DFT results

Formula; Case; Method; Remark; Number of contacts from film O to electrode Rh, normalized by interface area [per nm²]; Length of the shortest contact between oxygen in the film and rhodium in the electrode [Å]; ⟨d⟩ of O(film)–Rh(electrode) contacts [Å]; Number of contacts from film Zr to electrode Rh, normalized by interface area [per nm²]; Length of the shortest contact between zirconium in the film and rhodium in the electrode [Å]; ⟨d⟩ of Zr(film)–Rh(electrode) contacts [Å]
tetragonal (P4mm) PbZr₀.₅Ti₀.₅O₃(001) sandwiched between short-circuited Rh(001) electrodes; 16 cation planes thick, ending in (Zr,Ti)O2 below and PbO above, ordered alloy, fcc Rh strained to fit the film, single domain, polarized away from the top interface, at the interface that the polarization points toward; r2SCAN+rVV10; "not checked against measurements; the electrode is strained by up to 6.0%; an interface reacted"; 3.1; 2.09; 2.09; 15.7; 2.57; 3.25